Calculated properties

a mean-field microkinetic model on rev-vdW-DF2 (worse than guessing on published processes) run on Ir thermal ALD on Ir(211) with CpIr(cod) as precursor and H2 as co-reactant, doses: 10 Pa for 2 s then 100 Pa for 10 s, with 5 s purges, cod: 1,5-cyclooctadiene (remark: this model missed its lab check; every site acts as a step edge in the model; the model has no sink for the precursor's carbon, so any that stays limits growth; self-limited growth) finished: net Ir loading per cycle at T = 300 °C = 1.5 atoms/nm², net Ir loading per cycle at T = 400 °C = 1.5 atoms/nm²